Simulation summary

crystal & case & method & remark & result \\
\hline
Al2O3/4H-SiC(0001) interface & O atom (bonded to 1 Si at 1.67 Å and 1 Al at 1.77 Å with an angle of 127°; 2.3 Å from the defect's centre; 0.9 Å into the amorphous Al2O3 from the interface at the Si face (0001) of 4H-SiC) at an O vacancy (charge +2; 2.9 Å into the amorphous Al2O3 from the interface at the Si face (0001) of 4H-SiC) in a stack & HSE06 & one small model of the interface; includes a wider rearrangement of the stack; atoms move off their sites & O IAO charge (ground state) -0.88 e \\
amorphous In-Ga-Zn-O (In:Ga:Zn = 3:1:1) & O atom (bonded to 2 In and 1 Zn; 3.51 Å from the defect) at an O vacancy (charge 0; the missing O was bonded to 4 In; nearest metals In at 1.8 Å, In at 1.9 Å, In at 2.3 Å, In at 2.8 Å and Zn at 3.8 Å) & HSE06 on r2SCAN geometries & such values missed their lab check; a learned potential made the glass; the structure isn't a minimum in HSE06; includes a lasting rearrangement of the glass & C_Q(¹⁷O) 5.83 MHz \\